With TASK, we obtain for O vacancy in the vicinity of the a-InGaZnO4/a-SiO2 interface (at a depth of 6.3 Å in amorphous InGaZnO4 from interface 2, with 2 In and 2 Zn nearest neighbors) (remark: one site in one model; the glass itself may hold the carrier; not converged with the cell's size; an unsure charge correction; a lower structure may be missing; the same calculation in HSE06 missed its lab check) an Et − Ev (+2/0), a-InGaZnO4 of 2.35 eV.